Task: estimate the DSH result for Hg4 Mg2 S3 Se3 (space group P1, triclinic).
Answer: calculated band gap Eg 1.50 eV

Q: What does r²SCAN give for Bi2 O2 Se1 (space group I4/mmm, tetragonal) (biaxially strained by -3% in the (110) plane)?
A: The calculated band gap Eg is 0.74 eV.

Task: estimate the HSE result for Ba1 Li2 S4 Si1 (space group I-42m, tetragonal).
Answer: calculated band gap Eg 3.73 eV

Task: estimate the r2SCAN+D3(BJ) result for Al1 Ga4 N5 (space group R3m, rhombohedral).
Answer: calculated band gap Eg 2.57 eV
In experiments on Al0.2Ga0.8N (alloy, P63mc), the optical gap is 3.88 eV (film, 298 K, n-type, on sapphire, transmission cut-off near 320 nm, optical transmission).

Task: estimate the HSE result for As5 Ga6 In1 Sb2 (space group Imm2, orthorhombic) (biaxially strained by +2% in the (001) plane).
Answer: calculated band gap Eg 0.46 eV

Task: estimate the HSE result for Al3 Ir1 Ni1 Ru1 (space group P3m1, trigonal) (in the RuCoNiAl3 lattice).
Answer: calculated band gap Eg 0.00 eV

Task: estimate the DD-r2SCANH result for alpha-As2Te3 (space group C2/m).
Answer: calculated band gap Eg 0.59 eV
Measurements on it find a band gap of 1.0 eV (298 K).

Q: What does WC give for Cd1 P2 Si1 (space group I-42d, tetragonal)?
A: The calculated band gap Eg is 1.29 eV.
Experimentally, it has a band gap of 2.2 eV (chalcopyrite, 298 K).

Q: What does GGA-PBEsol give for Ge1 La2 Pd2 (space group Immm, orthorhombic)?
A: The calculated band gap Eg is 0.00 eV.

Q: What does DFT-LDA give for CaAg3Al2 (space group Cmmm)?
A: The calculated band gap Eg is 0.00 eV.

Task: estimate the WC result for Al3 Ir1 (space group P-3m1, trigonal).
Answer: calculated band gap Eg 0.00 eV

Q: What does v2-sregTM give for Ag1 Hf2 Mo1 (space group Fm-3m, cubic)?
A: The calculated band gap Eg is 0.00 eV.